amorphous form of InGaZnO4, O atom (bonded to 3 In; 3.75 Å from the defect) at an O vacancy holding one H (charge +1; as H on metal; the missing O was bonded to 1 In, 2 Ga and 1 Zn; nearest metals Zn at 2.0 Å, Ga at 2.2 Å, In at 2.3 Å, Zn at 3.3 Å and Ga at 3.4 Å)
functional: DFT-r2SCAN
remark: such values missed their lab check; a learned potential made the glass; includes a lasting rearrangement of the glass
¹⁷O quadrupole coupling C_Q (eQV_zz/h): 4.87 MHz
asymmetry ηQ of the quadrupole coupling tensor: 0.88